alpha-quartz SiO$_{2}$ (P3$_{2}$21, no. 154), Zr-K pair (Zr$_{\mathrm{Si}}$–K$_{\mathrm{i}}$), q = 0, S = 1/2, approximately C1 symmetry by DD-PBE0 on HSE06 geometries (remark: this charge is never the stable one) -> sum of K atomic spin populations 0.01 electrons, sum of O atomic spin populations 0.26 electrons, sum of Si atomic spin populations 0.01 electrons, sum of Zr atomic spin populations 0.72 electrons